Computed values

hybrid DFT (HSE06) predicts that the carbon–niobium complex (CO–NbZr) in m-zirconium(IV) oxide (charge -2, spin 1/2, on the O site with 4 Zr at a mean 2.21 Å, about C1 symmetry, nucleus: Nb with 1 C at 2.02 Å and 6 O at 2.10 to 2.33 Å, part of the defect and with the most spin) (remark: transition-metal guests' couplings missed their lab check; much of the isotropic part may be the PAW potential's error; the PAW potential put a test molecule's isotropic part far off; the orbital term is left out, and may be large) has a principal component of A(⁹³Nb) with the smallest absolute value of -182 MHz, a principal component of A(⁹³Nb) with the second-largest absolute value of -196 MHz, a ⁹³Nb HFC principal value (largest in magnitude) of -465 MHz and a core-polarization contribution to the ⁹³Nb isotropic hyperfine coupling constant of -45.0 MHz.